DFT results

## GaLaF6 (space group R-3), on the lattice of LaRhF6
DFT-PBEsol results
avg. NN distance rNN: 1.952 angstrom
mean distance d_avg of the 6 nearest atoms from the Ga site: 1.899 angstrom

## Bi2CeCu3 (space group P-3m1)
PET-OMat-S (machine-learned potential) results
volume per atom: 21.6 Å³ per atom